Simulation summary

| formula | symmetry | theory | result |
|---|---|---|---|
| Al₆Fe₅Mn | Cmmm | r²SCAN with spin–orbit coupling | μ_orb of Mn (spins ∥ b) 0.017 μB; mL(Mn) with spins along the a direction 0.018 μB |
| IrSnO₄ | Cmmm | DFT (r2SCAN) | magnitude of the Ir spin magnetic moment with spin-orbit coupling 0.31 μB |